Calculated properties

| Crystal | Case | Theory | Remark | Molecular adsorption energy (negative if bound) [eV] |
|---|---|---|---|---|
| SiOCH model surface of methylated a-SiO2 (2.8 Si-CH3/nm², 1.4 OH/nm²) | tris(acetylacetonato)iridium adsorbed on a full inhibitor layer of (dimethylamino)trimethylsilane (bound by SiMe3(NMe2) + H* → SiC3H9* + C2H7N; 0.7 per nm²), A = 1.45 nm² per cell | rev-vdW-DF2//r²SCAN+rVV10 | not checked against measurements; crowded by its periodic images; one patch of a glass that a learned potential made; the slab may have a lower form | -0.89 |